Simulation summary

Compound, Case, Theory, Remark, Result
Ir(hfac)(CO)2* → Ir(hfac)(CO)* + CO* on Ir(111) at 5.0 O per nm² precoverage, "1.61 nm² cell, hfac: hexafluoroacetylacetonate", RPBE//rev-vdW-DF2, -, "forward barrier Ea,fwd, referenced to the adsorbed reactant 0.34 eV; transition-state level on the energy profile, with the gas-phase reactant as zero 0.16 eV; change in apparent activation energy relative to the clean surface, both measured from the gas phase 0.01 eV"
the reaction MoO2Br2* → MoOBr2* + O* on Si-terminated tetragonal MoSi2(112) precovered with 5.6 I per nm², 1.24 nm² cell, RPBE//rev-vdW-DF2, "the surface itself rearranges; the layer rearranges into a higher form than its reference, and a lower one may exist; the barrier may be too high, as the path starts above the reactants' lowest state; the search may have missed a lower arrangement of the layer; the reactant is unbound in this method, so this means little", "forward barrier Ea,fwd, referenced to the adsorbed reactant 1.23 eV"